* 2H-tungsten diselenide, substitutional Bi impurity at the Se site (Bi_{Se}), 1 in every 16 substituted: rVV10 theoretical max. energy gap near EF 0.669 eV, theoretical highest occupied to lowest unoccupied eigenvalue gap 0.000 eV [experiment: undoped WSe2 (2H, P63/mmc): band gap = 1.2 eV (bulk, indirect)]